First-principles data

PET-MAD-S 1.6 (machine-learned potential) predicts that LiKAl2S4 (space group I-4) has a formation energy of -1.4 eV/atom.